Calculated properties

Task: estimate the r²SCAN+rVV10 result for the reaction Cl* → Cl(g) (desorption of a radical) at a surface Ga atom on otherwise H-terminated GaN(0001) (0.75 ML H coverage, H on an adjacent Ga, 1.05 nm² surface cell).
Answer: length of the Ga-Cl bond before it breaks 2.17 Å